Computed values

| crystal | space group | system | theory | remark | result |
|---|---|---|---|---|---|
| YB4 | P4/mbm | - | optB86b-vdW | - | electronic DOS in a window of about ±0.4 eV centered on the Fermi energy 0.117 states/eV per atom |
| Pb2FeTaO6 | I4/m | (100) surface, 5.6 Å film | DFT (PBEsol) | not the ground state | surface energy γ 0.46 J m-2 |
| Ca5YAg3 | Amm2 | - | DFT (PBEsol) | - | formation energy -0.17 eV per atom |
| TiPt2Ga (10-10) surface | P63/mmc | d_slab = 7.3 Å | DFT (r2SCAN) | - | average distance from each atom to its closest neighbor 2.501 Å; film thickness measured between the outermost atomic centers 5.817 Å; smallest interatomic separation 2.482 Å |
| Mn2Ni2PdCu | I4/mmm | - | N12 | - | net spin moment 1.45 Bohr magnetons per atom |
| SeS3 | P1 | - | rev-vdW-DF2 | - | bulk modulus B 14 GPa |
| Rb3KCu2P2 | Pm | neutral V(Rb) center (site 3 of 3), simulation box of 32 atoms | hybrid DFT (HSE06) | - | calculated max. energy gap near EF 1.513 eV; maximum atom-resolved spin moment 0.078 μB |
| Au4InBi | Cmcm | Pb(In) center, 12.5% Pb doping | DFT (PBEsol) | doubtful | electronic DOS in a window of about ±0.4 eV centered on the Fermi energy 0.328 states/eV per atom |